formula, symmetry, functional, remark, result
NiCuSb2, "P-3m1, #164", r2SCAN + Boltzmann transport, this method missed its lab check, "electrical resistivity due to phonon scattering at 373 K, current along a 10.1 μΩ cm; ρ_c(373 K), phonon-limited 17.4 μΩ cm; directionally averaged electron-phonon resistivity at 373 K 11.8 μΩ cm"
D019 Al3Y, "P63/mmc, #194", r2SCAN with spin–orbit coupling + Boltzmann transport, the same calculation in r2SCAN missed its lab check, "electrical resistivity due to phonon scattering at 373 K, current along a 30.1 μΩ cm; ρ_c(373 K), phonon-limited 12.2 μΩ cm; directionally averaged electron-phonon resistivity at 373 K 20.2 μΩ cm"
ReBe2, "P63/mmc, #194", RPBE + Boltzmann transport, the same calculation in r2SCAN missed its lab check, "electrical resistivity due to phonon scattering at 373 K, current along a 25.3 μΩ cm; ρ_c(373 K), phonon-limited 17.4 μΩ cm; directionally averaged electron-phonon resistivity at 373 K 22.0 μΩ cm"
CaNiN, "P42/mmc, #131", RPBE + Boltzmann transport, the same calculation in r2SCAN missed its lab check, "electrical resistivity due to phonon scattering at 373 K, current along a 4.04 μΩ cm; ρ_c(373 K), phonon-limited 180 μΩ cm; directionally averaged electron-phonon resistivity at 373 K 6.00 μΩ cm"
D022 NbPd3, "I4/mmm, #139", r2SCAN with spin–orbit coupling + Boltzmann transport, the same calculation in r2SCAN missed its lab check, "electrical resistivity due to phonon scattering at 373 K, current along a 14.4 μΩ cm; ρ_c(373 K), phonon-limited 25.6 μΩ cm; directionally averaged electron-phonon resistivity at 373 K 16.8 μΩ cm"
ZrSi2-type LuGe2, -, r2SCAN + Boltzmann transport, this method missed its lab check, "electrical resistivity due to phonon scattering at 373 K, current along a 28.2 μΩ cm; b-axis phonon-limited resistivity at 373 K 58.8 μΩ cm; ρ_c(373 K), phonon-limited 21.0 μΩ cm; directionally averaged electron-phonon resistivity at 373 K 30.0 μΩ cm"
LuOs2Si2, "I4/mmm, #139", RPBE + Boltzmann transport, the same calculation in r2SCAN missed its lab check, "electrical resistivity due to phonon scattering at 373 K, current along a 27.9 μΩ cm; ρ_c(373 K), phonon-limited 22.9 μΩ cm; directionally averaged electron-phonon resistivity at 373 K 26.0 μΩ cm"
B19 WIr, Pmma, PBEsol + Boltzmann transport, the same calculation in r2SCAN missed its lab check, "electrical resistivity due to phonon scattering at 373 K, current along a 12.7 μΩ cm; b-axis phonon-limited resistivity at 373 K 12.7 μΩ cm; ρ_c(373 K), phonon-limited 13.4 μΩ cm; directionally averaged electron-phonon resistivity at 373 K 12.9 μΩ cm"
tetragonal YC2, I4/mmm, r2SCAN + Boltzmann transport, this method missed its lab check, "electrical resistivity due to phonon scattering at 373 K, current along a 23.9 μΩ cm; ρ_c(373 K), phonon-limited 12.9 μΩ cm; directionally averaged electron-phonon resistivity at 373 K 18.6 μΩ cm"
YPd2Si2, "I4/mmm, #139", r2SCAN with spin–orbit coupling + Boltzmann transport, the same calculation in r2SCAN missed its lab check, "electrical resistivity due to phonon scattering at 373 K, current along a 27.3 μΩ cm; ρ_c(373 K), phonon-limited 11.4 μΩ cm; directionally averaged electron-phonon resistivity at 373 K 18.7 μΩ cm"
C49 ZrSi2, -, PBEsol + Boltzmann transport, the same calculation in r2SCAN missed its lab check, "electrical resistivity due to phonon scattering at 373 K, current along a 17.9 μΩ cm; b-axis phonon-limited resistivity at 373 K 41.3 μΩ cm; ρ_c(373 K), phonon-limited 15.1 μΩ cm; directionally averaged electron-phonon resistivity at 373 K 20.5 μΩ cm"
MgZn2-type LuOs2, -, r2SCAN + Boltzmann transport, this method missed its lab check; the mean free path is too short for Boltzmann transport to be reliable, "electrical resistivity due to phonon scattering at 373 K, current along a 144 μΩ cm; ρ_c(373 K), phonon-limited 60.8 μΩ cm; directionally averaged electron-phonon resistivity at 373 K 99.0 μΩ cm"
orthorhombic PdSi, -, RPBE + Boltzmann transport, the same calculation in r2SCAN missed its lab check, "electrical resistivity due to phonon scattering at 373 K, current along a 17.8 μΩ cm; b-axis phonon-limited resistivity at 373 K 25.0 μΩ cm; ρ_c(373 K), phonon-limited 24.3 μΩ cm; directionally averaged electron-phonon resistivity at 373 K 21.9 μΩ cm"
breithauptite (NiSb), "P63/mmc, #194", r2SCAN with spin–orbit coupling + Boltzmann transport, the same calculation in r2SCAN missed its lab check, "electrical resistivity due to phonon scattering at 373 K, current along a 10.3 μΩ cm; ρ_c(373 K), phonon-limited 13.3 μΩ cm; directionally averaged electron-phonon resistivity at 373 K 11.1 μΩ cm"
L10 PdZn, P4/mmm, r2SCAN + Boltzmann transport, this method missed its lab check, "electrical resistivity due to phonon scattering at 373 K, current along a 6.30 μΩ cm; ρ_c(373 K), phonon-limited 3.35 μΩ cm; directionally averaged electron-phonon resistivity at 373 K 4.87 μΩ cm"
NbRh3, "P63/mmc, #194", r2SCAN + Boltzmann transport, this method missed its lab check, "electrical resistivity due to phonon scattering at 373 K, current along a 14.4 μΩ cm; ρ_c(373 K), phonon-limited 13.2 μΩ cm; directionally averaged electron-phonon resistivity at 373 K 13.9 μΩ cm"